Simulation summary

HSE06 on r2SCAN geometries run on Ga2O3 (amorphous), O vacancy (charge +1; the missing O was bonded to 3 Ga; nearest metals Ga at 1.9 Å, Ga at 2.4 Å, Ga at 3.0 Å, Ga at 3.2 Å and Ga at 3.7 Å) (remark: not checked against measurements; a learned potential made the glass; this form is never the stable one in HSE06) finished: standard deviation σ of the entire In, Ga and H hyperfine pattern in ESR = 159.9 mT, standard deviation of the full EPR spectrum due to In, Ga and H hyperfine splittings excluding the largest-contributing nucleus = 3.9 mT, spin PR (fraction of the ~180-atom supercell) = 0.017
r²SCAN run on amorphous InGaZnO_x (In/Ga/Zn molar ratio 1/3/2), O vacancy (charge +1; the missing O was bonded to 1 In and 2 Ga; nearest metals In at 2.1 Å, Ga at 2.1 Å, Ga at 2.8 Å, Ga at 3.2 Å and Ga at 3.3 Å) (remark: not checked against measurements; a learned potential made the glass; it may ionize in a larger cell; this form is never the stable one in HSE06) finished: standard deviation σ of the entire In, Ga and H hyperfine pattern in ESR = 495.9 mT, standard deviation of the full EPR spectrum due to In, Ga and H hyperfine splittings excluding the largest-contributing nucleus = 33.1 mT, spin PR (fraction of the ~170-atom supercell) = 0.047
HSE06 on r2SCAN geometries run on a-InGaZnO4 (cooling rate 3 K/ps), O vacancy holding one H (charge 0; with one electron trapped on metals) (remark: not checked against measurements; a learned potential made the glass; such forms are almost never the stable ones; most sites may ionize in a larger cell) finished: second-moment width √M2 of the whole EPR spectrum from In, Ga and H hyperfine couplings (mean value for 6 sites) = 269.8 mT, SD of the complete ESR hyperfine pattern from In, Ga and H (minimum of 6 sites) = 68.1 mT, rms width of the whole ESR spectrum from In, Ga and H hyperfine splittings (largest of 6 sites) = 765.1 mT, spread in overall ESR rms width from combined In, Ga and H hfs (1σ over 6 sites) = 250.0 mT
HSE06 on r2SCAN geometries run on gallium zinc oxide (amorphous, 1 Ga per 1 Zn), O vacancy (charge +1; the missing O was bonded to 2 Ga and 2 Zn; nearest metals Ga at 1.7 Å, Zn at 2.0 Å, Ga at 2.5 Å, Zn at 2.7 Å and Zn at 2.9 Å) (remark: not checked against measurements; a learned potential made the glass; this form is never the stable one in HSE06) finished: standard deviation σ of the entire In, Ga and H hyperfine pattern in ESR = 76.0 mT, standard deviation of the full EPR spectrum due to In, Ga and H hyperfine splittings excluding the largest-contributing nucleus = 4.4 mT, spin PR (fraction of the ~160-atom supercell) = 0.036
HSE06 on r2SCAN geometries run on amorphous Ga-Zn oxide (Ga:Zn = 5:1), O vacancy (charge +1; the missing O was bonded to 3 Ga; nearest metals Ga at 2.0 Å, Ga at 2.4 Å, Ga at 2.5 Å, Ga at 3.1 Å and Zn at 3.5 Å) (remark: not checked against measurements; a learned potential made the glass; this form is never the stable one in HSE06) finished: standard deviation σ of the entire In, Ga and H hyperfine pattern in ESR = 157.4 mT, standard deviation of the full EPR spectrum due to In, Ga and H hyperfine splittings excluding the largest-contributing nucleus = 5.2 mT, spin PR (fraction of the ~170-atom supercell) = 0.019
HSE06 on r2SCAN geometries run on gallium zinc oxide (amorphous, 1 Ga per 2 Zn), O vacancy (charge +1; the missing O was bonded to 2 Ga and 2 Zn; nearest metals Zn at 1.7 Å, Ga at 1.8 Å, Ga at 2.2 Å, Zn at 2.9 Å and Ga at 3.6 Å) (remark: not checked against measurements; a learned potential made the glass; this form is never the stable one in HSE06) finished: standard deviation σ of the entire In, Ga and H hyperfine pattern in ESR = 44.5 mT, standard deviation of the full EPR spectrum due to In, Ga and H hyperfine splittings excluding the largest-contributing nucleus = 1.7 mT, spin PR (fraction of the ~160-atom supercell) = 0.050
LAK on r2SCAN geometries run on amorphous InGaZnO_x (In/Ga/Zn molar ratio 3/2/1), O vacancy (charge +1; the missing O was bonded to 3 In; nearest metals In at 2.1 Å, In at 2.2 Å, In at 2.3 Å, Ga at 3.0 Å and Ga at 3.4 Å) (remark: not checked against measurements; a learned potential made the glass; it may ionize in a larger cell; this form is never the stable one in HSE06) finished: standard deviation σ of the entire In, Ga and H hyperfine pattern in ESR = 253.9 mT, standard deviation of the full EPR spectrum due to In, Ga and H hyperfine splittings excluding the largest-contributing nucleus = 31.4 mT, spin PR (fraction of the ~170-atom supercell) = 0.056
HSE06 on r2SCAN geometries run on amorphous InGaZnO_x (In/Ga/Zn molar ratio 2/1/3), interstitial H (charge 0; as H on metal; nearest metals Zn at 1.7 Å, Zn at 1.8 Å, Zn at 2.1 Å, Zn at 3.5 Å and Ga at 3.5 Å) (remark: not checked against measurements; a learned potential made the glass; the structure isn't a minimum in HSE06; this form is never the stable one in HSE06) finished: standard deviation σ of the entire In, Ga and H hyperfine pattern in ESR = 10.9 mT, standard deviation of the full EPR spectrum due to In, Ga and H hyperfine splittings excluding the largest-contributing nucleus = 4.2 mT, spin PR (fraction of the ~160-atom supercell) = 0.064
HSE06 on r2SCAN geometries run on indium gallium oxide (amorphous, 2 In per 1 Ga), O vacancy (charge +1; the missing O was bonded to 4 In; nearest metals In at 2.1 Å, In at 2.2 Å, In at 2.3 Å, In at 2.7 Å and Ga at 3.6 Å) (remark: not checked against measurements; a learned potential made the glass; this form is never the stable one in HSE06) finished: standard deviation σ of the entire In, Ga and H hyperfine pattern in ESR = 243.1 mT, standard deviation of the full EPR spectrum due to In, Ga and H hyperfine splittings excluding the largest-contributing nucleus = 121.7 mT, spin PR (fraction of the ~180-atom supercell) = 0.050
HSE06 on r2SCAN geometries run on amorphous In-Ga-Zn oxide (In:Ga:Zn = 1:2:1), O vacancy (charge +1; the missing O was bonded to 3 Ga; nearest metals Ga at 1.7 Å, Ga at 1.9 Å, Ga at 2.6 Å, Ga at 3.4 Å and Zn at 3.4 Å) (remark: not checked against measurements; a learned potential made the glass; this form is never the stable one in HSE06) finished: standard deviation σ of the entire In, Ga and H hyperfine pattern in ESR = 62.5 mT, standard deviation of the full EPR spectrum due to In, Ga and H hyperfine splittings excluding the largest-contributing nucleus = 40.1 mT, spin PR (fraction of the ~170-atom supercell) = 0.042
r²SCAN run on indium zinc oxide (amorphous, 5 In per 1 Zn), O vacancy (charge +1; the missing O was bonded to 3 In; nearest metals In at 2.1 Å, In at 2.5 Å, In at 2.6 Å, In at 3.1 Å and In at 3.3 Å) (remark: not checked against measurements; a learned potential made the glass; it may ionize in a larger cell; this form is never the stable one in HSE06) finished: standard deviation σ of the entire In, Ga and H hyperfine pattern in ESR = 355.2 mT, standard deviation of the full EPR spectrum due to In, Ga and H hyperfine splittings excluding the largest-contributing nucleus = 47.4 mT, spin PR (fraction of the ~170-atom supercell) = 0.062
HSE06 on r2SCAN geometries run on indium gallium oxide (amorphous, 1 In per 2 Ga), O vacancy holding one H (charge 0; as H on metal; the missing O was bonded to 2 In and 1 Ga; nearest metals Ga at 1.8 Å, In at 2.2 Å, In at 2.3 Å, Ga at 3.0 Å and Ga at 3.4 Å) (remark: not checked against measurements; a learned potential made the glass; this form is never the stable one in HSE06) finished: standard deviation σ of the entire In, Ga and H hyperfine pattern in ESR = 797.7 mT, standard deviation of the full EPR spectrum due to In, Ga and H hyperfine splittings excluding the largest-contributing nucleus = 13.0 mT, spin PR (fraction of the ~180-atom supercell) = 0.017
r²SCAN run on amorphous InGaZnO_x (In/Ga/Zn molar ratio 5/1/3), O vacancy holding one H (charge 0; as H on metal; the missing O was bonded to 2 In, 1 Ga and 1 Zn; nearest metals In at 2.0 Å, In at 2.0 Å, In at 2.6 Å, In at 3.3 Å and Ga at 3.5 Å) (remark: not checked against measurements; a learned potential made the glass; the structure isn't a minimum in HSE06; it may ionize in a larger cell; this form is never the stable one in HSE06) finished: standard deviation σ of the entire In, Ga and H hyperfine pattern in ESR = 306.0 mT, standard deviation of the full EPR spectrum due to In, Ga and H hyperfine splittings excluding the largest-contributing nucleus = 99.6 mT, spin PR (fraction of the ~170-atom supercell) = 0.077
LAK on r2SCAN geometries run on gallium zinc oxide (amorphous, 2 Ga per 1 Zn), O vacancy (charge +1; the missing O was bonded to 2 Ga and 1 Zn; nearest metals Zn at 1.6 Å, Ga at 1.7 Å, Ga at 3.1 Å, Ga at 3.3 Å and Ga at 3.3 Å) (remark: not checked against measurements; a learned potential made the glass; this form is never the stable one in HSE06) finished: standard deviation σ of the entire In, Ga and H hyperfine pattern in ESR = 52.4 mT, standard deviation of the full EPR spectrum due to In, Ga and H hyperfine splittings excluding the largest-contributing nucleus = 5.5 mT, spin PR (fraction of the ~170-atom supercell) = 0.043
r²SCAN run on amorphous InGaZnO_x (In/Ga/Zn molar ratio 2/3/1), O vacancy holding one H (charge 0; as H on metal; the missing O was bonded to 2 In, 1 Ga and 1 Zn; nearest metals In at 1.9 Å, In at 2.0 Å, In at 2.6 Å, In at 2.8 Å and Ga at 3.4 Å) (remark: not checked against measurements; a learned potential made the glass; this form is never the stable one in HSE06) finished: standard deviation σ of the entire In, Ga and H hyperfine pattern in ESR = 223.6 mT, standard deviation of the full EPR spectrum due to In, Ga and H hyperfine splittings excluding the largest-contributing nucleus = 84.9 mT, spin PR (fraction of the ~170-atom supercell) = 0.055
LAK on r2SCAN geometries run on amorphous In-Ga-Zn oxide (In:Ga:Zn = 1:1:2), O vacancy (charge +1; the missing O was bonded to 1 In, 1 Ga and 2 Zn; nearest metals Ga at 1.9 Å, Zn at 1.9 Å, In at 2.1 Å, Zn at 2.4 Å and In at 3.3 Å) (remark: not checked against measurements; a learned potential made the glass; it may ionize in a larger cell; this form is never the stable one in HSE06) finished: standard deviation σ of the entire In, Ga and H hyperfine pattern in ESR = 44.0 mT, standard deviation of the full EPR spectrum due to In, Ga and H hyperfine splittings excluding the largest-contributing nucleus = 14.6 mT, spin PR (fraction of the ~160-atom supercell) = 0.064